Simulation summary

NbZr$_3$N$_4$ (#47), lattice fixed to that of HfZr$_3$N$_4$ / HSE12s / calculated energy band gap: 0.0 eV